First-principles data

clean Cu(111), inhibitor layer of 1-hexene (bound by BuCHCH2 → C6H11* + ½ H2), 1.48 nm² cell by rev-vdW-DF2//r2SCAN+rVV10 (remark: r2SCAN+rVV10 missed its lab check on layers' densities and losses) => reaction energy per molecule for raising the grafting density from 0 to 0.7 nm⁻² -0.03 eV, reaction energy per molecule for raising the grafting density from 0.7 to 1.3 nm⁻² -0.04 eV, reaction energy per molecule for raising the grafting density from 1.3 to 2 nm⁻² -0.04 eV
amorphous SiO2 with 4.1 OH per nm², inhibitor layer of CF3C2H4SH (bound by CF3C2H4SH + OH* → C3H4SF3* + H2O), 1.45 nm² cell by r2SCAN+rVV10 (remark: this method missed its lab check on layers' densities and losses; one patch of a glass that a learned potential made; the full layer is unfavourable at 200 °C and 100 Pa; the slab has a lower form; this layer may not form) => reaction energy per molecule for raising the grafting density from 2.8 to 3.4 nm⁻² 0.69 eV, reaction energy per molecule for raising the grafting density from 3.4 to 4.1 nm⁻² 1.06 eV
bare W(110), inhibitor layer of ethanol (bound by EtOH → C2H5O* + ½ H2), 1.48 nm² cell by rev-vdW-DF2//r2SCAN+rVV10 (remark: r2SCAN+rVV10 missed its lab check on layers' densities and losses) => reaction energy per molecule for raising the grafting density from 5.4 to 6.1 nm⁻² -0.82 eV, reaction energy per molecule for raising the grafting density from 6.1 to 6.7 nm⁻² -0.77 eV, reaction energy per molecule for raising the grafting density from 6.7 to 7.4 nm⁻² -0.02 eV
amorphous HfO2 with 6.7 OH per nm², inhibitor layer of 1,2-ethanedithiol (bound by ethanedithiol + OH* → C2H5S2* + H2O), 1.19 nm² cell by ωB97M-V//r2SCAN+rVV10 (remark: r2SCAN+rVV10 missed its lab check on layers' densities and losses; one patch of a glass that a learned potential made) => reaction energy per molecule for raising the grafting density from 0 to 0.8 nm⁻² -0.26 eV, reaction energy per molecule for raising the grafting density from 0.8 to 1.7 nm⁻² -0.19 eV, reaction energy per molecule for raising the grafting density from 1.7 to 2.5 nm⁻² -0.45 eV